Simulation summary

| formula | space group | method | result |
|---|---|---|---|
| Pd5La | #191 | r2SCAN meta-GGA | r2SCAN resistivity of a square wire of width 8 nm at 300 K, including any spin-orbit correction 50.4 micro-ohm cm; Drude relaxation time at 300 K (r2SCAN, with any spin-orbit correction) 6.3 fs; electrical resistivity due to phonon scattering at 77 K in the Ziman approximation, using r2SCAN with any correction for spin-orbit interaction 10.45 micro-ohm cm; r2SCAN plasma energy including any spin-orbit correction 4.02 eV; r2SCAN phonon-limited temperature coefficient of resistivity α at 300 K with any correction for spin-orbit coupling 0.342 % per K; resistivity anisotropy ρ_max/ρ_min 1.24 |
| Sn2Te5 | #12 | r²SCAN+rVV10, calibrated | ¹¹⁹Sn isomer shift 3.03 mm/s |